First-principles data

Compound & System & Theory & Remark & S 2p3/2 XPS peak shift in binding energy, referenced to S with 2 bonded H neighbours in H2S vapour [eV] \\
\hline
clean m-HfO2(001) & S atom (bonded to 2 H, and to Hf of the surface; donating an H bond to O) of intact adsorbed H2S, coverage 0.95 per nm² & PBEsol ΔSCF on r2SCAN+rVV10 geometries & not checked against measurements; the surface is metastable, as it has a lower form; at best metastable, as a reacted form is lower & -0.79 \\